MoSSe (No. 164)
functional: PBE+D3(BJ)
volume: 18.5 Å³ per atom

CoOsO4 (No. 12)
functional: PBE+U
volume: 10.8 Å³ per atom